UV2 (P6/mmm)
functional: PBEsol+U
DOS within ~0.2 eV of E_F: 2.398 states/eV per atom
average Fermi velocity: 1.985 10⁵ m/s

tetragonal As4W3 (I4/mmm, tetragonal), on the lattice of W3Si4
functional: r2SCAN+SOC
DOS within ~0.2 eV of E_F: 0.449 states/eV per atom

cubic OSc3Ti (Pm-3m, cubic)
functional: r2SCAN+SOC
remark: not the ground state
DOS within ~0.2 eV of E_F: 0.868 states/eV per atom
magnitude of the largest atomic orbital magnetic moment: 0.016 Bohr magnetons

cubic O3SrV (Pm-3m, cubic), +2.25% shear strain between [110] and [001]
functional: DFT (LDA)
DOS within ~0.2 eV of E_F: 0.304 states/eV per atom

rhombohedral Ga2Nb3Ru3 (R3m, rhombohedral)
functional: r2SCAN-L
DOS within ~0.2 eV of E_F: 0.731 states/eV per atom

tetragonal Au2InSb (P4/mmm, tetragonal)
functional: DFT-PBEsol
DOS within ~0.2 eV of E_F: 0.394 states/eV per atom
average Fermi velocity: 10.64 10⁵ m/s

La3Li2Sn2 (Immm)
functional: DFT-r2SCAN
DOS within ~0.2 eV of E_F: 0.898 states/eV per atom

rhombohedral C2N3Nb2Si3 (R3m, rhombohedral), at 16 GPa
functional: DFT-PBEsol
DOS within ~0.2 eV of E_F: 0.198 states/eV per atom